| crystal | symmetry | theory | max. atomic spin moment ms [Bohr magnetons] |
|---|---|---|---|
| NaCrF6 | Fm-3m | HSE12s | 1.050 |